Simulation summary

Calculations on an atomically thin sheet of beta-V2O5 (N = 2 layers) with optB88-vdW yield an ionisation energy of 9.06 eV.